formula	system	functional	remark	result
free-standing (001) slab of polar orthorhombic (Pca21) HfO2 with 4 cation layers	polar axis: c, in-plane lattice: relaxed, areas: as cut, surfaces: bare, face labels: by as-cut polarization	r2SCAN+rVV10	not checked against measurements; the film left that phase as it relaxed, and what it became depends on the search	mean bond length of O bound to 2 cations (at the polarization's positive face) 1.97 Å; mean Bader charge of O bound to 2 cations (at the polarization's positive face) -1.23 e; mean bond length of O bound to 4 cations (at the polarization's positive face) 2.22 Å; mean Bader charge of O bound to 4 cations (at the polarization's positive face) -1.35 e
free-standing (011) slab of monoclinic (P21/c) ZrO2 with 8 cation layers	biaxial strain ε = +3%, bare surfaces	r2SCAN+rVV10	not checked against measurements	mean bond length of O bound to 2 cations (at the surface) 1.98 Å; mean Bader charge of O bound to 2 cations (at the surface) -1.21 e; mean bond length of O bound to 3 cations (at the surface) 2.15 Å; mean Bader charge of O bound to 3 cations (at the surface) -1.33 e